DFT results

Task: estimate the r²SCAN result for Zn₂LaSi₂ in P4/mmm.
Answer: shortest Si–Si bond length 2.33 Å, Zn–Si nearest-neighbor distance 2.60 Å and La–Si nearest-neighbor distance 3.15 Å

Task: estimate the r²SCAN result for RhNbTaTi in P4mm.
Answer: reflectance trough wavelength 460 nm and reflectivity at the dip wavelength 49 %

Q: What does r²SCAN give for GaPd₃Mg₄ in P4/mmm?
A: The unscreened plasma energy of the conduction electrons is 6.67 eV, the smallest principal value of unscreened ħω_p is 6.24 eV, the energy of the lowest-lying plasmon is 8.45 eV, the plasmonic quality factor −ε_1/ε_2 at 633 nm is 1.1, the α_s (opaque sample) is 22 % and the luminous transmittance of a 10 nm thick film is 32 %.

Q: What does r²SCAN give for Zn₂Ag₄Ca₃ in C2/m?
A: The Zn-site V_zz is 3.52 ×10²¹ V/m², the η of the EFG at Zn is 0.10, the unsigned quadrupole coupling constant (QCC) of Zn is 10.4 MHz and the Zn NQR frequency ν_NQR (highest line) is 3.11 MHz.

Task: estimate the r2SCAN+rVV10 result for BaPd2Bi2 in P4/nmm.
Answer: number of electrons in occupied 6p states per Bi atom 3.6 and centroid of the occupied Bi 6p PDOS (E_F = 0) -2.87 eV

Task: estimate the GW (G0W0 from r2SCAN) result for BaNd2PtO5 in P4/mbm (remark: 4f levels left out).
Answer: calculated direct gap E_g^dir 4.21 eV, VBM quasiparticle weight Z 0.77, renormalisation factor Z at the conduction-band minimum 0.83, calculated band-gap energy (incl. SOC) 3.92 eV and calculated lowest direct energy gap with spin–orbit effects 4.04 eV

Q: What does r²SCAN give for PaK₃O₄ in Cmmm?
A: The hole effective mass along the b axis is 2.7 m_e, the c-axis hole mass m_h,c is 6.0 m_e and the hole eff. mass (a direction) is 14 m_e.

Task: estimate the r²SCAN result for Na3AgO2 in Ibam.
Answer: bulk modulus B 58 GPa